{"compound": "reaction MoCp2* → Mo(cyclo[CCHCHCHCH])(Cp)* + H* on Mo/Si-terminated tetragonal MoSi2(110)", "method": "r2SCAN+rVV10//rev-vdW-DF2", "remark": "the same calculation in rev-vdW-DF2 missed its lab check", "forward barrier Ea,fwd, referenced to the adsorbed reactant [eV]": 0.40}
{"compound": "(0001) face of ruthenium with 25% of its hcp hollows filled by oxygen in a 2×2 superstructure", "system": "C atom (in C13H17HfO; bonded to 3 C and Hf; one of 2 alike) of reacted Hf(MeCp)2Me(OMe) (split into C13H17HfO (on O) and CH3 (on Ru)), surface concentration Γ = 0.57 nm⁻²", "method": "r2SCAN on r2SCAN+rVV10 geometries", "remark": "other products may be lower", "atoms-in-molecules (AIM) charge on C in the ground state [e]": -0.08, "Bader charge of C with the core hole (hole charge included) [e]": -1.26, "adsorbate Bader electron gain in the core-hole state (overstates charge transfer)": 0.47}
{"compound": "F impurity at the coincidence interface of (111)-oriented Cu and (0001)-oriented Ti", "system": "1 solute per 0.66 nm², 4:3 surface unit cell match, twist angle 30°, Ti strain -0.6% and -0.6%", "method": "RPBE", "remark": "the same calculation in r2SCAN missed its lab check; an idealized interface, with no sites tried inside the Ti; the conductor would break within itself first", "Rice-Wang change in work of separation per solute atom, solute on the Cu fracture surface (negative if embrittling) [eV]": 0.05}
{"compound": "Si0.5Ge0.5(100)-(2×1):H (one H per dimer atom)", "system": "etch step (*Ge)2(*SiH)Ge• + HCl(g) → (*Ge)2(*SiH)GeCl + H(g) (the dangling bond taking Cl from HCl), 1.22 nm² supercell", "method": "rev-vdW-DF2//r2SCAN+rVV10", "remark": "not checked against measurements; one random arrangement of the alloy", "reactant adsorption energy (negative if bound) [eV]": -0.23, "reaction energy from separated reactants to separated products [eV]": 0.90, "reaction energy before product desorption (relative to isolated reactants) [eV]": 0.86, "E_des of the gaseous product [eV]": 0.04}
{"compound": "oxygen vacancy near the a-ZrO2/a-SiO2 interface", "system": "distance from interface 1 into the amorphous ZrO2: 0.3 Å", "method": "TASK", "remark": "one site in one model; a metastable level in HSE06; a lower structure may be missing; the same calculation in HSE06 missed its lab check", "+2/+1 CTL referenced to the VBM of amorphous ZrO2 [eV]": 4.00}
{"compound": "MgZn3Se4", "space_group": "P-43m, cubic", "system": "C interstitial defect, atomically ordered alloy", "method": "r2SCAN with HSE06 band edges", "remark": "a lower state may be missing", "ZPL energy for electron capture by the +1 charge state [eV]": 1.43, "Franck–Condon relaxation energy on electron trapping by the +1 charge state [eV]": 2.08}
{"compound": "asymmetric 52.2° grain boundary (3 -4 0)/(2 -11 10) (Σ75) in fcc Al", "method": "r2SCAN", "excess volume divided by interface area, δV [Å]": 0.41}
{"compound": "ZrO2", "space_group": "Pca2_1, orthorhombic", "system": "polar orthorhombic, axes b < c < a, shear on the (110) plane along [001], other stress components relaxed", "method": "r2SCAN", "strain energy at 1.4% shear strain [meV per atom]": 0.6, "strain energy at 3.5% shear strain [meV per atom]": 3.7, "strain energy at 5.2% shear strain [meV per atom]": 8.2, "strain energy at 6.1% shear strain [meV per atom]": 11.0, "strain energy at 7% shear strain [meV per atom]": 14.1, "strain energy at 7.9% shear strain [meV per atom]": 17.6}
{"compound": "rutile TiO2", "space_group": "P42/mnm", "system": "Cu on Ti's site, net spin 4 μB at charge +1 and 3 μB at charge 0", "method": "DD-r2SCAN", "remark": "the same atoms are lower as another defect; depends on the cell's size; the host also self-traps holes; from an extrapolated curve; such barriers missed their lab check, and real ones can be far lower", "Eb,p (classical, CC diagram, q = 0 before capture) [eV]": 0.11, "Marcus barrier for hole capture in charge state 0 [eV]": 0.10}
{"compound": "reaction ScCp2Cl* → Sc(cyclo[CCHCHCHCH])CpCl* + H* on Al/Sc-terminated Al3Sc(111) precovered with 15.3 Al per nm²", "system": "2.03 nm² surface supercell", "method": "rev-vdW-DF2", "remark": "this method missed its lab check on clean surfaces' barriers; the surface itself rearranges; it binds differently on the clean surface", "change in transition-state energy from the clean surface, with both energies relative to the gas [eV]": 0.53}
{"compound": "1L-WS2", "system": "one impact of a neutral 15 eV Ar atom, incident normally, aimed 0.1 Å from the top W atom, path 1.77 Å from an outermost S and 1.80 Å from another outermost S, slab at 0 K, depth is distance below the host's highest atom, negative above it", "method": "r2SCAN molecular dynamics", "remark": "one trajectory, not a mean", "projectile depth in the 74.4 fs snapshot [Å]": -1.31, "projectile depth in the 90.5 fs snapshot [Å]": -1.98, "projectile depth in the 103.9 fs snapshot [Å]": -2.63, "projectile depth in the 116.7 fs snapshot [Å]": -3.28}
{"compound": "cubic GaP", "system": "H interstitial defect, charge +1, C3v symmetry, local vibrational mode: the highest of 4, mainly a stretch of P-H", "method": "PBEsol at r2SCAN's lattice", "remark": "rough, as the stretch pulls hard on its neighbours", "ω_harm (64-site cell, 1 k-point) [cm^-1]": 2297}
{"compound": "c-In2O3", "system": "pair made of a F-on-O substitution and an In vacancy, at the In site with 6 O neighbors (average distance 2.19 Å), spin moment 2 μB in the +2 charge state and 1 μB in the +1 charge state", "method": "HSE06", "remark": "the same atoms are lower as another defect; such values missed their lab check", "Franck–Condon energy EFC in final charge state +2, from the ground-state geometry of initial charge state +1 [eV]": 0.89, "mean number of phonons emitted (Huang–Rhys factor) on relaxing in charge state +2 from the charge +1 geometry": 28, "accepting-mode phonon energy ħΩ for charge state +2, along the +2/+1 configuration coordinate [meV]": 27, "Franck–Condon energy EFC in final charge state +1, from the ground-state geometry of initial charge state +2 [eV]": 1.10, "mean number of phonons emitted (Huang–Rhys factor) on relaxing in charge state +1 from the charge +2 geometry": 32, "accepting-mode phonon energy ħΩ for charge state +1, along the +2/+1 configuration coordinate [meV]": 31}
{"compound": "a free-standing (111) film of 10 cation layers cut from polar orthorhombic (Pca21) HfO2", "system": "polar axis c, with 1 × (OH⁻ added on the positive face and H⁺ added on the negative face) per 45 Å² cell", "method": "r2SCAN+rVV10", "remark": "not checked against measurements", "mean d(M–O_2c) at the P⁻ surface [Å]": 2.00, "mean QTAIM charge of O coordinated by 2 cations at the negative-polarization surface [e]": -1.28, "mean d(M–O_3c) at the P⁻ surface [Å]": 2.14, "mean QTAIM charge of O coordinated by 3 cations at the negative-polarization surface [e]": -1.33, "mean d(M–O_4c) at the P⁻ surface [Å]": 2.17, "mean QTAIM charge of O coordinated by 4 cations at the negative-polarization surface [e]": -1.33}
{"compound": "rutile GeO2", "space_group": "P42/mnm", "system": "Al on Ge's site next to Al on Ge's site, charge -1, spin 1/2, about Cs symmetry, nucleus: Ge with 6 O at 1.84 to 1.97 Å, 1.97 Å from the atom with the most spin", "method": "PBEsol on HSE06 geometries", "e²qQ/h of ⁷³Ge [MHz]": 17.3, "net spin within the atom's Voronoi cell [electrons]": -0.005}
{"compound": "gaseous MnO(OH)2", "system": "name: dihydroxooxomanganese", "method": "binary-encounter-Bethe (BEB) theory on G0W0 levels//ωB97X-D3(BJ)", "remark": "not checked against measurements", "rate coefficient for ionization by electron impact (Maxwell–Boltzmann distribution, k_BT_e = 2 eV) [m³/s]": 1.1e-16, "rate coefficient for ionization by electron impact (Maxwell–Boltzmann distribution, k_BT_e = 3 eV) [m³/s]": 1.2e-15, "rate coefficient for ionization by electron impact (Maxwell–Boltzmann distribution, k_BT_e = 5 eV) [m³/s]": 8.9e-15, "rate coefficient for ionization by electron impact (Maxwell–Boltzmann distribution, k_BT_e = 10 eV) [m³/s]": 5.2e-14}
{"compound": "bare, unpassivated (10-10) GaN", "system": "Al atom (in C2H5Al; bonded to C, and to 2 N and Ga of the surface) of reacted AlEt3 (split into C2H5Al (on Ga and N) and 2 × C2H5 (on Ga)), surface concentration Γ = 1.01 nm⁻²", "method": "r2SCAN ΔSCF on r2SCAN+rVV10 geometries", "remark": "not checked against measurements; other products may be lower", "Al 2p3/2 CLS (reference: Al coordinated to 3 C in a free Et3Al molecule) [eV]": 0.22, "initial-state part of the Al 2p3/2 shift (relative to Al bonded to 3 C in gaseous AlEt3) [eV]": 1.90, "final-state (screening) part of the Al 2p3/2 shift (relative to Al bonded to 3 C in gaseous AlEt3) [eV]": -1.68}
{"compound": "water-induced Al–N bond scission in aqueous AlF2(H2O)-NHAl(OH)2(H2O) (a molecular model of AlN)", "system": "hydrolyzed in pure water, 3 more waters included explicitly", "method": "r2SCAN-D4/SMD//B3LYP-D4", "remark": "this method missed its lab check; the metal has fewer neighbors than in many solids, so may react far more easily than its film; the metal may hold too few waters; ωB97M-V's barriers on metals are below measured ones; forms with a further bridge, which can be much lower, were left out", "Gibbs energy of activation at 25 °C taken as the largest increase from the reactants or any preceding minimum [kJ/mol]": 56.9, "log10 of the Eyring rate constant per bond (s⁻¹) in pure water at 25 °C": 2.8}
{"compound": "complex of Nb(CH3)2Cl3 with Al(CH3)2Cl formed when Nb(CH3)Cl4 and Al(CH3)3 exchange ligands in the gas phase", "system": "total electron spin 0", "method": "ωB97X-D3(BJ)", "Al-Cl internuclear distance for the bond formed in going from reactants to products [Å]": 2.28, "Mayer bond order (MBO) of the Al–Cl bond created during the reaction": 0.62}
{"compound": "monoclinic (P21/c) Hf0.25Zr0.75O2 with Al on 6.25% of the cation sites and compensating vacancies on 1.56% of the O sites", "system": "stress-free, one quasi-random Zr23Hf7Al2O63 cell", "method": "HSE06", "remark": "not checked against measurements", "minimum pseudocubic lattice parameter [Å]": 5.138, "second-longest pseudocubic lattice parameter [Å]": 5.154, "max(apc, bpc, cpc) [Å]": 5.316}
{"compound": "reaction SiH3CH3* → CH3* + SiH3* on Si-terminated NbSi2(10-12) precovered with 7.8 CH3 per nm²", "system": "1.53 nm² surface supercell", "method": "r2SCAN+rVV10//rev-vdW-DF2", "remark": "not checked against measurements; the surface itself rearranges; the layer rearranges into a higher form than its reference, and a lower one may exist; may include a further rebuilding of the surface", "energy change of the surface reaction, each species adsorbed on its own [eV]": 0.51}
{"compound": "pre-reaction complex of the gas-phase protolysis Rh(OH)2F4 + H2O → Rh(OH)3F3 + HF", "system": "multiplicity = 4", "method": "PW6B95-D3(BJ)//ωB97X-D3(BJ)", "remark": "not checked against measurements", "ΔH(298 K) relative to separated reactants [kJ/mol]": -50.6}
{"compound": "Pt", "space_group": "Fm-3m, cubic", "system": "freestanding 1.13-nm-thick (111)-oriented thin film, 5 atomic planes, ordered array of 7.5 Cl adatoms per nm² on the upper surface, at 300 K, current flow in the [10-1] direction", "method": "RPBE on rescaled PBEsol geometries", "remark": "not checked against measurements; the adsorbed atoms are so close that they probably repel and overlap", "ballistic conductance divided by width (Gb/W) [G₀/nm]": 20.4, "specific ballistic conductance Gb/A [×10¹⁵ S/m²]": 1.37, "bulk-normalized ballistic conductance per area": 0.682, "bulk-normalized conductivity (CRTA, same τ as bulk)": 0.404, "ballistic conductance normalized to the clean-film value in the same crystallographic direction": 0.748}
{"compound": "H-saturated diamond(110)", "system": "reaction H* → H(g) (desorption of a radical) at a surface C atom, surface cell area 1.07 nm²", "method": "rev-vdW-DF2//r2SCAN+rVV10", "remark": "not checked against measurements", "desorption energy [eV]": 4.34}
{"compound": "zincite (ZnO)", "system": "pair made of a Cu-on-Zn substitution and an O vacancy, charge 0, spin 1/2, about Cs symmetry, nucleus: O with 4 Zn at 1.97 to 2.01 Å, 3.12 Å from the atom with the most spin", "method": "HSE06", "remark": "this charge is never the stable one", "¹⁷O A_iso [MHz]": -1.77, "A_dip(¹⁷O) (A∥ = A_iso + 2A_dip) [MHz]": -1.09, "net spin within the atom's Voronoi cell [electrons]": 0.005, "p-orbital spin population in the atom's PAW sphere [electrons]": 0.004}
{"compound": "Ge4Se3S", "space_group": "P-1, triclinic", "system": "Gd-on-Ge substitution, ordered alloy, host site 2i (neighbors: 1 × S, 2 × Se, ⟨d⟩ = 2.53 Å)", "method": "HSE06", "r_min(Gd–S), charge state q = +1 [Å]": 2.79, "Gd off-site displacement, q = +1 [Å]": 0.51}
{"compound": "HfO2/SiO2 gate stack on Si(001)", "system": "O atom (bonded to 3 Hf at 2.00 to 2.12 Å; 2.6 Å from the defect's centre; 4.5 Å into the amorphous HfO2 from the SiO2/HfO2 interface nearest the channel's upper face) at an O vacancy (charge +2; 3.5 Å into the amorphous HfO2 from the SiO2/HfO2 interface nearest the channel's upper face) in a stack", "method": "r2SCAN ΔSCF on HSE06 geometries", "remark": "atoms' shifts narrowly missed their lab check; one small model of the interface; atoms move off their sites; the defect has rebonded away from its first site; a final state kept from drawing electrons into an empty level; includes this model's interface dipole", "O 1s binding energy shift with respect to the average peak position within the amorphous SiO2 on top of the channel without the defect [eV]": -1.49}
{"compound": "GeO2-covered Ge(110)", "system": "O atom (bonded to 2 Ge at 1.74 to 1.77 Å with an angle of 132°; 3.3 Å from the defect's centre; 0.6 Å into the amorphous GeO2 from the interface) at a Ge dangling bond (backed by three Ge) (charge 0; spin moment 1 μB; 0.9 Å into the Ge from the interface) in a stack", "method": "HSE06 ΔSCF", "remark": "atoms' shifts narrowly missed their lab check; one small model of the interface; the mean of any spin-split line", "O 1s binding energy shift relative to the average inside the defect-free amorphous GeO2 [eV]": -1.09}
{"compound": "β-Si3N4(0001) with 6.0 NH2 and 6.0 NH per nm², after 6.0 exchanges per nm² of NH2 for Cl", "system": "one impact of a neutral 25 eV Ar atom, incident along the normal, aimed at a point 0.1 Å from the highest Si atom, on a line that passes 1.00 Å from Cl 1.7 Å above the top and 0.10 Å from Si 0.1 Å below the top, slab at 0 K, at the moment of the greatest force on the projectile", "method": "r2SCAN molecular dynamics", "remark": "one trajectory, not a mean", "projectile force F_proj [eV/Å]": 25.6, "nearest-neighbour projectile–Cl separation dNN [Å]": 1.79, "projectile depth d below the host's uppermost atom (d < 0 above it) [Å]": -2.90, "kinetic energy of the projectile [eV]": 12.19}
{"compound": "Me-amd adsorbed on Al-terminated Ni2Al3(10-11)", "system": "Me-amd: N,N'-dimethylacetamidinate", "method": "RPBE//rev-vdW-DF2", "remark": "the same calculation in rev-vdW-DF2 missed its lab check", "ΔE_form with CH4, NH3 and H2 gases as the energy reference [eV]": 3.59}
{"compound": "amorphous In-Zn mixed oxide with a molar In-to-Zn ratio of 2:1", "system": "In atom (bonded to 5 O; to 6 O without the defect; 2.41 Å from the defect) at an O vacancy holding one H (charge +1; as H on metal; the missing O was bonded to 3 In; nearest metals In at 2.0 Å, In at 2.3 Å, In at 2.4 Å, In at 3.1 Å and In at 3.2 Å)", "method": "r2SCAN", "remark": "not checked against measurements; a learned potential made the glass; the structure isn't a minimum in HSE06; without the cell's charged background, about 0.2 eV higher per unit of positive charge; with the core hole its sign may differ", "initial-state In 1s core-level shift (CLS) from the mean In binding energy in the defect-free film [eV]": 0.35, "initial-state In 1s core-level binding energy shift relative to the same atom in the defect-free structure [eV]": 0.48}
{"compound": "Co", "space_group": "Fm-3m, cubic", "system": "(3 -1 1) surface plane, non-reconstructed, misoriented from the (100) plane", "method": "r2SCAN+rVV10 on rescaled PBEsol geometries", "remark": "not checked against measurements", "work function φ [eV]": 4.56}